| compound | symmetry | system | theory | remark | γ_surf [J m⁻²] |
|---|---|---|---|---|---|
| RuNi2Cu | P4/mmm | (110) surface, 7.3 Å film | MACE-MPA-0 (machine-learned potential) | - | 2.14 |
| HfVO4 | C2/m | (100) surface, 12.1 Å film | HSE06 | - | 1.05 |
| (11-20)-oriented Al4NiPtRu2 surface | R-3m | slab thickness = 6.3 Å | r2SCAN | - | 2.03 |
| (0 0 1)-oriented Al5PRu6 surface | Immm | slab thickness = 18.8 Å | r²SCAN+D3(BJ)-ATM | doubtful: it includes the strain energy of another functional's geometry | 2.72 |